We ran GGA-PBEsol on Ti2Au2InGa3 intermetallic in Fmmm, orthorhombic and found that its DOS within ~0.4 eV of E_F is 0.493 states/eV per atom, its Voigt–Reuss–Hill shear modulus is 51.25 GPa, its VRH Young's modulus is 135.5 GPa, its maximum zone-centre vibrational frequency of the computational cell is 263.9 cm^-1, its alloy formation enthalpy from the P4/mmm parent compounds TiAuIn2 and TiAuGa2 is 29.40 meV atom⁻¹ and its polycrystalline Poisson's ratio ν (Hill average) is 0.322.
We ran MS-PBEl on the silver antimonide AgSb in P21/m, monoclinic and found that its DOS within ~0.2 eV of E_F is 0.380 states/eV per atom and its mean Fermi speed is 10.00 10⁵ m/s.